First-principles data

formula & case & method & remark & quadrupole coupling constant C_Q of ¹¹⁵In [MHz] \\
\hline
reduced-density amorphous InGaZnO$_{4}$ (ρ = 4.75 g cm⁻³) & In atom (bonded to 5 O; 2.72 Å from the defect) at interstitial H (charge +1; as a hydroxyl; nearest metals In at 2.7 Å, In at 2.8 Å, Zn at 2.9 Å, In at 3.2 Å and In at 3.6 Å) & HSE06 on r²SCAN geometries & such values missed their lab check, which had only other elements; a learned potential made the glass; includes a lasting rearrangement of the glass; the sign means little, as η is near 1 & 227 \\